Within rVV10, Pt2SeS2Te (space group P1) is found to have a density of states N(E) averaged over approximately EF ± 0.4 eV of 0.279 states/eV per atom and a Pt2Se3Te–Pt2S3Te mixing energy (Cm endmembers as reference) of 6.172 meV per atom.
Within mBEEF, Ni2Se3 (space group R-3) is found to have a density of states N(E) averaged over approximately EF ± 0.4 eV of 0.552 states/eV per atom.
The Cl_O defect (next to 1 Cu) in CuBa2O3 (space group Immm) (substitution level 1/15) was studied in HSE06 hybrid DFT, where its density of states N(E) averaged over approximately EF ± 0.4 eV equals 0.027 states/eV per atom.
Within r2SCAN meta-GGA, the Ba_Sr defect in Pd7ScSr2P3 (space group I-4m2) (substitution level 1/4) is found to have a density of states N(E) averaged over approximately EF ± 0.4 eV of 0.409 states/eV per atom.
TaCo2P2 (space group P-3m1) was studied in r2SCAN meta-GGA, where its density of states N(E) averaged over approximately EF ± 0.4 eV equals 0.531 states/eV per atom.
Within optPBE-vdW, the Ge_Bi defect in BiAuCa (space group Cmc21) (substitution level 1/8) is found to have a density of states N(E) averaged over approximately EF ± 0.4 eV of 0.156 states/eV per atom.
The Re_Ti defect in TiZrSe4 (space group P2/m) (substitution level 1/4) was studied in r²SCAN+D3(BJ), where its density of states N(E) averaged over approximately EF ± 0.4 eV equals 0.175 states/eV per atom, its DOS spin polarization near EF equals -5.39 %, its total spin magnetic moment of the cell equals 2.973 Bohr magnetons and its maximum site-projected spin moment equals 1.851 Bohr magnetons.
The neutral V_Mg defect (next to 1 In, 7 Mg and 5 Zn) in InZnMg3 (space group C2/m) (supercell of 30 atoms) was studied in SCAN+rVV10, where its density of states N(E) averaged over approximately EF ± 0.4 eV equals 0.355 states/eV per atom.